The (001) surface of YScPd [Pnma] (4.2 Å film) was studied in MACE-MPA-0 (machine-learned potential), where its γ_surf equals 0.9 J/m2.

A neutral tungsten monovacancy (V_W) in tetragonal ordered W0.5Mo1.5N [P-4m2, no. 115] (24-atom cell, chemical potentials of the pure elements) was studied in PET-OMAD-S (machine-learned potential), where its defect formation enthalpy ΔHf equals 0.8 eV.

Within LAK, lead at the antimony position (Pb_Sb) (site 1 of 2) in tetragonal Ca8Sb5Te [I-4, no. 82] (on 1 of 10 sublattice sites) (remark: doubtful: the average over energy may be far from the value at the Fermi level itself, and can even change the other way) is found to have a DOS near EF (about ±0.4 eV) of 0.319 states/eV per atom.

Within r²SCAN+SOC, a neutral rhodium monovacancy (V_Rh) (8-fold site) in tetragonal Y3ZrRh4 [P4/mmm, no. 123] (32-atom cell, chemical potentials of the pure elements) (remark: doubtful: it includes the strain energy of another functional's geometry) is found to have a defect formation enthalpy ΔHf of 1.7 eV.